Within HSE06-D3(BJ)//r2SCAN+rVV10, the etch step (*Si)GeH2Cl + HCl(g) → *SiH + GeH2Cl2(g) (HCl breaking the last Ge-Si back bond) on Si(111) surface with each topmost Si atom bonded to one H atom (cell area 1.15 nm²) (remark: its k-points omit Γ, so the gap may be too wide) is found to have a calculated energy gap E_g of the thin slab with its surface states prior to the reaction of 1.85 eV, a highest occupied level of the slab relative to the vacuum level before reaction of -5.58 eV, a pre-reaction lowest unoccupied energy level of the slab with respect to vacuum of -3.72 eV, a calculated gap between the highest occupied and lowest unoccupied levels of the thin slab at the TS, including surface states of 1.85 eV, a calculated thin-slab E_gap incl. surface states after reaction and desorption of any volatile product of 1.85 eV and a slab HOMO energy vs. vacuum after reaction, with any gas-phase product removed of -5.27 eV. Within HSE06-D3(BJ)//r2SCAN+rVV10, the etch step (*O)3SiF + HBr(g) → (*O)2SiBrF + *OH (HBr breaking the Si-O back bond) on a-SiO₂ (4.1 OH/nm²) (at the Si atom initially bonded to one F (1.56 Å) and three O (1.61, 1.62, 1.63 Å), 1.63 Å bond cleaved, 1.45 nm² surface cell) (remark: one patch of a glass that a learned potential made; one site of one small amorphous model; the surface is metastable, as it has a lower form) is found to have a calculated energy gap E_g of the thin slab with its surface states prior to the reaction of 7.30 eV, a highest occupied level of the slab relative to the vacuum level before reaction of -9.00 eV, a pre-reaction lowest unoccupied energy level of the slab with respect to vacuum of -1.70 eV, a calculated gap between the highest occupied and lowest unoccupied levels of the thin slab at the TS, including surface states of 6.34 eV and a calculated thin-slab energy gap with the products still on the surface, taking surface states into account of 7.19 eV. The etch step (*N)2(*NH)Si(SH) + HF(g) → (*N)2SiF(SH) + *NH2 (HF breaking the Si-N back bond (to *NH)) on β-Si3N4(0001) with 6.0 NH2 and 6.0 NH per nm² (1.50 nm² cell) was studied in HSE06-D3(BJ)//r2SCAN+rVV10, where its calculated energy gap E_g of the thin slab with its surface states prior to the reaction equals 4.36 eV, its highest occupied level of the slab relative to the vacuum level before reaction equals -5.16 eV, its pre-reaction lowest unoccupied energy level of the slab with respect to vacuum equals -0.80 eV and its calculated thin-slab energy gap with the products still on the surface, taking surface states into account equals 4.48 eV.